[DFT (r2SCAN)] Ni3Ta7O20 in Cmmm: bulk modulus = 217 GPa
[DD-RSH-CAM with spin-orbit coupling] LiCaYMgS4 in P2/m: calculated band gap = 3.7 eV
[a learned potential, on a structure that the potential relaxed and DFT didn't] CoZn2 in P4/mmm: volume by a learned potential, on a structure that it relaxed and DFT didn't = 15.14 Å³ per atom, formation energy by a learned potential, on a structure that it relaxed and DFT didn't = 0.006 eV per atom, energy above rivals by a learned potential, on a structure that it relaxed and DFT didn't = 106 meV per atom
[r2SCAN+rVV10] In2Al4As6H in C2: net magnetic moment = 0.0 μB per atom
[r2SCAN+U] NaLa2SbO6 in P21/c: shear modulus = 55 GPa, Young's modulus = 140 GPa
[DFT (r2SCAN)] Sn5O6(2 -1 0) surface in P-1: surface energy = 0.4 J/m²
[DFT (r2SCAN)] CaHf2Be3(0001) surface in R-3m: surface energy = 0.5 J/m²
[DFT (r2SCAN)] Si2SeS3 in I4_1/acd: bulk modulus = 14 GPa
[r2SCAN+rVV10] Rh2Ge3Te3(0001) surface in R-3: surface energy = 1.1 J/m²
[DFT (r2SCAN)] La6Ni10Br in Cmmm: net magnetic moment = 0.0 μB per atom
[an optimally tuned hybrid (PBE-based, with a spin-orbit correction)] PbSeO4 in C2/c: calculated excess of the least direct gap over the band gap, by the optimally tuned hybrid = 0.16 eV
[DFT (r2SCAN)] Mg3Ga6As8 in P3m1: calculated least direct gap = 0.43 eV
[DFT (r2SCAN)] Ni12Pt12Si22BAs in P1: net magnetic moment = 0.0 μB per atom
[vdW-DF-cx] PbBi2O4 in C2: density = 9.39 g/cm³, energy above competing phases = 63 meV/atom
[DFT (r2SCAN)] MnCoRhSb in P4/nmm, V_Co⁰ defect: change of the net moment by a vacancy = -2.97 μB
[DFT (r2SCAN)] Ba7EuZr2Ti6O24 in R3m: volume = 13 Å³ per atom
[DFT (r2SCAN)] SrCe2O4 in I-42d: calculated band gap = 0.8 eV
[DFT (r2SCAN)] MgMn6Si6 in P6/mmm: bulk modulus = 152 GPa
[DFT (r2SCAN)] Fe3Ru in Fm-3m: density = 8.94 g/cm³, energy above competing phases = 49 meV/atom, cohesive energy = 5.02 eV/atom, states at Fermi level = 0.96 per eV per atom
[HSEsol] Cs2MgGeTe2S2 in P-421m: calculated band gap = 2.4 eV
[HSEsol] PbCu15Zn8AlSi7Te32 in P1: calculated band gap = 0.3 eV
[hybrid DFT (HSE06)] LiZnCl3 in R-3: formation energy = -1.5 eV per atom
[DFT (r2SCAN)] cubic Laves phase YRh2(2 1 1) surface: surface energy = 2.0 J/m²
[r2SCAN+rVV10] HgAl2SiAs4 in I-4: shear modulus = 39 GPa, Young's modulus = 100 GPa